First-principles data

Within PBEsol, a neutral oxygen monovacancy (next to 1 In, 1 Mo and 1 Sb) in MoIn2SbO8 (Cmmm, no. 65) (24 atoms/cell) (remark: not the ground state) is found to have a calculated gap between the highest occupied and lowest unoccupied levels of 0.084 eV.
CrFe5Ni6 (C2/m, no. 12) was studied in PBEsol (remark: doubtful), where its DOS near EF (about ±0.4 eV) equals 0.943 states/eV per atom, its spin polarisation of the electronic states near the Fermi level equals -26.76 %, its G_VRH equals 107.9 GPa, its Young's modulus (Voigt–Reuss–Hill average) equals 276.3 GPa, its largest local spin magnetic moment μ_spin equals 2.525 Bohr magnetons and its Poisson's ratio from the Hill-averaged bulk and shear moduli equals 0.280.
Germanium replacing iron in Cs4Fe2O5 (C2/c, no. 15) (1 out of 8) was studied in HSE06 (remark: not the ground state; doubtful), where its calculated largest energy gap near the Fermi level equals 1.394 eV.
Within r²SCAN, the (001) surface of Nb10Mo (C2/m, no. 12) (18.5 Å slab) is found to have a specific surface energy of 2.53 J/m2.
Within HSE06, PtAu5Cu6 (Immm) is found to have a calculated electronic band gap of 0.00 eV.
Within HSE06, the (11-20) surface of InAlAsSb (R3m, no. 160) (10.8 Å slab) is found to have an E_vac − E_VBM of 5.16 eV.
Within r²SCAN, FeZn2 (I4/mmm, no. 139) is found to have an atomic volume of 13.1 Å³/atom.
Magnesium replacing palladium in Cu3Au-type PdCu3 (1 out of 8) was studied in PBEsol (remark: doubtful), where its DOS near EF (about ±0.4 eV) equals 0.314 states/eV per atom.
Hafnium replacing lutetium in trigonal LuH3 (1 out of 6) was studied in BEEF-vdW, where its substitution energy E_sub equals 1.26 eV.
Within PBEsol, ordered Ge0.5Si2.5C (P3m1, no. 156) is found to have a DOS near EF (about ±0.2 eV) of 0.264 states/eV per atom.
The (001) surface of CoNi5 (P2/m) (12.0 Å film) was studied in vdW-DF-cx, where its electron work function equals 5.02 eV.
Within rVV10, the (100) surface of Sr2In3Bi2 (C2/m, no. 12) (11.2 Å slab) (remark: doubtful: it includes the strain energy of another functional's geometry) is found to have a specific surface energy of 0.43 J/m2.
Within rVV10, phosphorus replacing molybdenum in MoO3-II (1 out of 8) is found to have a substitution energy E_sub of 3.43 eV.
Within PBEsol, TiTa3Mn8 (P3m1, no. 156) is found to have a lattice parameter along the a axis of 4.729 angstrom and a c lattice constant of 7.774 angstrom.
Phosphorus replacing sulfur (next to 3 Cr and 1 Mg) in Mg2InCr3S8 (R-3m, no. 166) (1 out of 16) was studied in TM (remark: not the ground state), where its total spin magnetic moment of the cell equals 17 Bohr magnetons and its largest local spin magnetic moment μ_spin equals 2.921 Bohr magnetons.
RaAg2SiSe4 (I222, no. 23) was studied in r²SCAN, where its atomic volume equals 27.5 Å³/atom.